crystal  symmetry  system  theory  result
ZrRu5Si4  P4/mmm  +1.12% shear strain between [001] and [100]  DFT-r2SCAN  density of states within about 0.2 eV of the Fermi level 0.361 states/eV per atom; energy relative to the unstrained cell 0.048 meV/atom; shear stress 0.239 GPa
NbSn2Se6  C2/m  under 0.5 GPa  rev-vdW-DF2  density of states within about 0.2 eV of the Fermi level 0.289 states/eV per atom
Co3Ni2Si5  C2/m  -  DFT-r2SCAN  density of states within about 0.2 eV of the Fermi level 0.442 states/eV per atom
PdPbI6  R-3m  -  BEEF-vdW  density of states within about 0.2 eV of the Fermi level 0.540 states/eV per atom
Co4NiCu3  R-3m  -  DFT-PBEsol  density of states within about 0.2 eV of the Fermi level 1.046 states/eV per atom; spin polarisation near the Fermi level -70.78 %; largest spin moment on one atom 1.651 μB
Mn8Ge  I4/mmm  (001)-plane biaxial strain: -0.8%  DFT-r2SCAN  density of states within about 0.2 eV of the Fermi level 1.087 states/eV per atom; energy relative to the unstrained cell 1.157 meV/atom; mean in-plane stress, positive in tension -2.293 GPa
Nb2S2SeTe  Pm  -  r²SCAN+rVV10  density of states within about 0.2 eV of the Fermi level 0.681 states/eV per atom
KGaOSe  Pmm2  -  DFT (LDA)  density of states within about 0.2 eV of the Fermi level 0.208 states/eV per atom; mean Fermi velocity 3.838 10⁵ m/s
Au5Ga3  P4/mmm  -  PBEsol+D3  density of states within about 0.2 eV of the Fermi level 0.313 states/eV per atom
VRuCoPt  Pmmm  -  DFT-r2SCAN  density of states within about 0.2 eV of the Fermi level 0.572 states/eV per atom; mean Fermi velocity 4.256 10⁵ m/s; shear modulus (Hill average) 175.3 GPa; Young's modulus (Hill average) 436.9 GPa; Poisson's ratio (Hill average) 0.246; longitudinal speed of sound in a polycrystal 6.296 km/s
Fe2Si  P-62m  -  DFT-PBEsol  density of states within about 0.2 eV of the Fermi level 0.683 states/eV per atom; spin polarisation near the Fermi level -53.68 %; largest spin moment on one atom 2.172 μB
Pt2Cu3Al2  R3m  -  DFT-r2SCAN  density of states within about 0.2 eV of the Fermi level 0.400 states/eV per atom
La2Rh2PdGe3  Amm2  on the lattice of La2Rh2PdSi3  EV93  density of states within about 0.2 eV of the Fermi level 0.465 states/eV per atom
Ta5W4  P-3m1  in the Cr5W4 lattice  MS-PBEl  density of states within about 0.2 eV of the Fermi level 0.438 states/eV per atom
Zr6Ge2N  P-31m  -  DFT (LDA)  density of states within about 0.2 eV of the Fermi level 0.768 states/eV per atom
Sn2PtSe6  C2/m  (001)-plane biaxial strain: -2%  rev-vdW-DF2  density of states within about 0.2 eV of the Fermi level 0.056 states/eV per atom; energy relative to the unstrained cell 4.611 meV/atom; mean in-plane stress, positive in tension -1.524 GPa